PET-OMAD-S (machine-learned potential) run on Mg₂Pd₃Sb (space group P3̄m1) finished: minimum optical phonon frequency ω_min at the Γ point (imaginary modes negative) = 75.30 cm⁻¹
rev-vdW-DF2 run on r-BN (space group R3m) finished: minimum optical phonon frequency ω_min at the Γ point (imaginary modes negative) = 740.0 cm⁻¹, average lattice thermal conductivity at 300 K = 242.0 W/(m K), basal-plane (⊥ c) lattice thermal conductivity at T = 300 K = 359.3 W/(m K), directionally averaged lattice thermal conductivity at 300 K without isotope scattering = 291.1 W/(m K) [experiment: BN (hexagonal, P63/mmc): thermal conductivity = 390 W/(m K) (in the basal plane, 298 K, bulk); BN (phase not stated): thermal conductivity = 60 W/(m K) (ceramic, 298 to 373 K)]
rev-vdW-DF2 run on TeSe₂ (space group R3̄m), uniaxially strained by +1.5% along [11̄00] finished: minimum optical phonon frequency ω_min at the Γ point (imaginary modes negative) = 86.27 cm⁻¹
r2SCAN run on MnCo₅P (space group P4/mmm) (remark: doubtful) finished: minimum optical phonon frequency ω_min at the Γ point (imaginary modes negative) = 53.99 cm⁻¹
PBEsol run on In2Al3As2Sb3 (space group Imm2), on the lattice of In2Ga3As2Sb3 finished: minimum optical phonon frequency ω_min at the Γ point (imaginary modes negative) = 36.07 cm⁻¹
r2SCAN run on MnAu₅ (space group P6̄2m), sheared by +6.75% between the [0001] and [11̄00] axes finished: minimum optical phonon frequency ω_min at the Γ point (imaginary modes negative) = 41.65 cm⁻¹
PBEsol run on CsRbLi2Te2 (space group P4mm), on the lattice of CsKLi2Te2 finished: minimum optical phonon frequency ω_min at the Γ point (imaginary modes negative) = 53.64 cm⁻¹
PBEsol run on La₃In₂Ga (space group P3̄m1) finished: minimum optical phonon frequency ω_min at the Γ point (imaginary modes negative) = 59.69 cm⁻¹
PET-MAD-S 1.6 (machine-learned potential) run on A15 V₃Au (space group Pm3̄n), +1.6% biaxial strain parallel to (110) finished: minimum optical phonon frequency ω_min at the Γ point (imaginary modes negative) = 72.01 cm⁻¹
PBEsol run on CaNiSi₂ (space group R3m) finished: minimum optical phonon frequency ω_min at the Γ point (imaginary modes negative) = 156.7 cm⁻¹, phonon resistivity ρ_ph perpendicular to c at T = 300 K = 19.66 μΩ cm, phonon-limited electrical resistivity ρ_c at 300 K = 48.26 μΩ cm, electron-phonon coupling constant λ = 0.396, 300 K electron mean free path = 8.688 nm
PBE0-1/3+SOC run on Ba₂SrCl₆ (space group P6̄2m) finished: minimum optical phonon frequency ω_min at the Γ point (imaginary modes negative) = 50.50 cm⁻¹
r2SCAN run on KYRuH₆ (space group F4̄3m) finished: minimum optical phonon frequency ω_min at the Γ point (imaginary modes negative) = 117.2 cm⁻¹, mean electronic dielectric constant ε_∞ = 4.798, polarization-averaged long-wavelength refractive index = 2.190, birefringence Δn (n_e − n_o) = 0.000